DFT results

r²SCAN predicts that Mg4 S6 Si1 (space group Cc) has a mass per unit volume of 2.22 g/cm3, an energy above the lowest-energy combination of other phases of 44 meV atom⁻¹ and an atomization energy per atom of 4.07 eV/atom.

r²SCAN gives ScW₁₅Rh₄₈ intermetallic (space group Fmm2) a mass per unit volume of 14.27 g/cm3, an energy above the lowest-energy combination of other phases of -4 meV atom⁻¹, an atomization energy per atom of 6.32 eV/atom and a density of states at the Fermi energy of 0.71 per eV per atom.

r²SCAN predicts that the barium palladium germanide BaPd₂Ge (space group Pmmn) has a mass per unit volume of 7.43 g/cm3, an energy above the lowest-energy combination of other phases of 23 meV atom⁻¹, an atomization energy per atom of 4.24 eV/atom and a density of states at the Fermi energy of 0.38 per eV per atom.

r2SCANh predicts that the zinc titanium vanadium nitride Zn₈Ti₇VN₁₆ (space group P1) has a mass per unit volume of 4.96 g/cm3 and an energy above the lowest-energy combination of other phases of 16 meV atom⁻¹.

r²SCAN predicts that the dysprosium thulium sulfide Dy₆TmS₈ (space group Fm3̄m) has a mass per unit volume of 7.02 g/cm3, an energy above the lowest-energy combination of other phases of -6 meV atom⁻¹ and a density of states at the Fermi energy of 0.29 per eV per atom.

r²SCAN gives N3 O9 Yb1 (space group P2₁/c) a mass per unit volume of 3.67 g/cm3, an energy above the lowest-energy combination of other phases of -124 meV atom⁻¹ and an atomization energy per atom of 4.15 eV/atom.

r2SCAN+rVV10 gives Cl4 Rb2 Te1 (space group P4/mmm) a mass per unit volume of 3.11 g/cm3, an energy above the lowest-energy combination of other phases of 55 meV atom⁻¹ and an atomization energy per atom of 2.92 eV/atom.

r2SCAN+rVV10 gives the potassium calcium platinum boride KCaPt₆B₂ (space group P6/mmm) a mass per unit volume of 13.78 g/cm3, an energy above the lowest-energy combination of other phases of 5 meV atom⁻¹, an atomization energy per atom of 5.82 eV/atom and a density of states at the Fermi energy of 0.25 per eV per atom.

GGA-PBEsol predicts that Sr₃In₄Pb intermetallic (space group Cmcm) has a mass per unit volume of 6.32 g/cm3, an energy above the lowest-energy combination of other phases of 10 meV atom⁻¹ and a density of states at the Fermi energy of 0.28 per eV per atom.

r2SCAN+rVV10 predicts that As1 Cd1 P1 Si1 (space group I2₁2₁2₁) has a mass per unit volume of 4.59 g/cm3, an energy above the lowest-energy combination of other phases of 6 meV atom⁻¹ and an atomization energy per atom of 3.42 eV/atom.

r²SCAN gives the potassium rhodium boride KRh₂B₂ (space group I4/mmm) a mass per unit volume of 4.94 g/cm3, an energy above the lowest-energy combination of other phases of 27 meV atom⁻¹, an atomization energy per atom of 5.12 eV/atom and a density of states at the Fermi energy of 0.23 per eV per atom.

r2SCAN+rVV10 gives selenium(IV) fluoride (space group P2₁2₁2₁) a mass per unit volume of 3.54 g/cm3, an energy above the lowest-energy combination of other phases of -143 meV atom⁻¹ and an atomization energy per atom of 3.08 eV/atom.

r²SCAN predicts that the yttrium hafnium nitride Y₄HfN₅ (space group I4/m) has a mass per unit volume of 7.23 g/cm3, an energy above the lowest-energy combination of other phases of 13 meV atom⁻¹, an atomization energy per atom of 6.66 eV/atom and a density of states at the Fermi energy of 0.14 per eV per atom.

r²SCAN gives Zr2Cl (space group P-3m1) a mass per unit volume of 5.78 g/cm3, an atomization energy per atom of 4.85 eV/atom and a density of states at the Fermi energy of 0.59 per eV per atom.

r²SCAN gives TiV₆W₅ intermetallic (space group Immm) a mass per unit volume of 12.14 g/cm3, an energy above the lowest-energy combination of other phases of 17 meV atom⁻¹, an atomization energy per atom of 6.10 eV/atom and a density of states at the Fermi energy of 0.95 per eV per atom.

r²SCAN gives Y₄RuCd intermetallic (space group F4̄3m) a mass per unit volume of 5.98 g/cm3, an energy above the lowest-energy combination of other phases of 1 meV atom⁻¹, an atomization energy per atom of 4.30 eV/atom and a density of states at the Fermi energy of 0.85 per eV per atom.

r2SCAN+rVV10 predicts that carbonyl sulphide (space group R3m) has a mass per unit volume of 1.64 g/cm3, an energy above the lowest-energy combination of other phases of 162 meV atom⁻¹ and an atomization energy per atom of 5.07 eV/atom.

rev-vdW-DF2 predicts that Ga2 Sb2 Te5 (space group C2/m) has a mass per unit volume of 6.33 g/cm3, an energy above the lowest-energy combination of other phases of 76 meV atom⁻¹ and a density of states at the Fermi energy of 0.38 per eV per atom.

r2SCAN+U gives the manganese vanadium oxide MnV₂O₅ (space group Cmcm) a mass per unit volume of 3.73 g/cm3 and an energy above the lowest-energy combination of other phases of 15 meV atom⁻¹.

r²SCAN predicts that Nd2Co6Ni6Ge8H (space group P3m1) (no spin) has a mass per unit volume of 8.70 g/cm3 and a density of states at the Fermi energy of 0.669 per eV per atom.

HSE06+D3 gives Sb2 Si1 Te4 (space group R3̄m) a mass per unit volume of 6.59 g/cm3 and an energy above the lowest-energy combination of other phases of 82 meV atom⁻¹.

r²SCAN predicts that Nowotny–Juza LiMgAs has a mass per unit volume of 3.02 g/cm3, an energy above the lowest-energy combination of other phases of -88 meV atom⁻¹ and an atomization energy per atom of 2.95 eV/atom.

r2SCAN+rVV10 predicts that Y5Ni2Bi (space group I4/mcm) has a mass per unit volume of 6.48 g/cm3, an energy above the lowest-energy combination of other phases of 21 meV atom⁻¹, an atomization energy per atom of 4.74 eV/atom and a density of states at the Fermi energy of 0.83 per eV per atom.

r2SCAN+rVV10 gives C1 Ce1 P1 Ru2 (space group Cmcm) a mass per unit volume of 8.54 g/cm3, an energy above the lowest-energy combination of other phases of -19 meV atom⁻¹, an atomization energy per atom of 6.53 eV/atom and a density of states at the Fermi energy of 0.43 per eV per atom.

r²SCAN gives the zirconium telluride ZrTe₄ (space group P4/mcc) a mass per unit volume of 6.13 g/cm3, an energy above the lowest-energy combination of other phases of 24 meV atom⁻¹, an atomization energy per atom of 3.61 eV/atom and a density of states at the Fermi energy of 0.20 per eV per atom.

r²SCAN gives Ti6N5 (space group C2/m) a mass per unit volume of 5.25 g/cm3, an energy above the lowest-energy combination of other phases of 27 meV atom⁻¹, an atomization energy per atom of 6.56 eV/atom and a density of states at the Fermi energy of 0.47 per eV per atom.

r2SCAN+rVV10 predicts that the mercury beryllium telluride Hg₃BeTe₄ (space group P4̄3m) has a mass per unit volume of 7.44 g/cm3, an energy above the lowest-energy combination of other phases of 28 meV atom⁻¹ and an atomization energy per atom of 2.21 eV/atom.

r2SCAN+rVV10 gives CuGaGeS4 (space group I-4) a mass per unit volume of 3.95 g/cm3, an energy above the lowest-energy combination of other phases of -6 meV atom⁻¹ and an atomization energy per atom of 3.95 eV/atom. Experiment gives CuGaGeS4 (tetragonal) a density of 3.88 g/cm³ (calculated from lattice parameters, X-ray).

r²SCAN gives the zirconium titanium nitride ZrTi₄N₆ (space group Cmcm) a mass per unit volume of 5.48 g/cm3, an energy above the lowest-energy combination of other phases of 0 meV atom⁻¹, an atomization energy per atom of 6.66 eV/atom and a density of states at the Fermi energy of 0.35 per eV per atom.

r²SCAN gives SmNbN2 (space group Pnma) a mass per unit volume of 8.56 g/cm3, an energy above the lowest-energy combination of other phases of -1 meV atom⁻¹ and a density of states at the Fermi energy of 0.25 per eV per atom.

r²SCAN gives Nb₆AuIn intermetallic (space group Pm3̄) a mass per unit volume of 9.93 g/cm3, an energy above the lowest-energy combination of other phases of 34 meV atom⁻¹, an atomization energy per atom of 5.63 eV/atom and a density of states at the Fermi energy of 1.50 per eV per atom.

r²SCAN gives Ag7 Na1 O28 P8 (space group C2) a mass per unit volume of 4.40 g/cm3, an energy above the lowest-energy combination of other phases of 22 meV atom⁻¹ and an atomization energy per atom of 4.53 eV/atom.